Simulation summary

With DFT (r2SCAN), we obtain for N on C's site with added H near the interface of nitrided SiO2 on the polar faces of 4H-SiC (d = 1.4 Å into 4H-SiC, interface 1, 4H-SiC (0001) (Si face)/nitrided SiO2) (remark: one site in one model; not checked against measurements) a binding energy (positive if bound) relative to a free H atom (charge 0 before and after) of 2.26 eV, a binding energy (positive if bound) relative to a free H atom (charge -1 before and after) of 2.05 eV and a binding energy (positive if bound) relative to a free H atom (Fermi level at the CBM of 4H-SiC) of 1.99 eV.

Calculations on the hydrogen–oxygen-vacancy complex in the vicinity of the Si(001)–Si4O5N2 interface (0.6 Å from interface 1 on the amorphous Si4O5N2 side) with DFT (r2SCAN) (remark: one site in one model; not checked against measurements) yield a binding energy (positive if bound) relative to a free H atom (charge +1 before and after) of 4.02 eV, a binding energy (positive if bound) relative to a free H atom (charge 0 before and after) of 3.10 eV, a binding energy (positive if bound) relative to a free H atom (charge -1 before and after) of 4.09 eV, a binding energy (positive if bound) relative to a free H atom (Fermi level at the VBM of Si) of 3.20 eV, a binding energy (positive if bound) relative to a free H atom (Fermi level at mid-gap of Si) of 3.17 eV and a binding energy (positive if bound) relative to a free H atom (Fermi level at the CBM of Si) of 3.55 eV.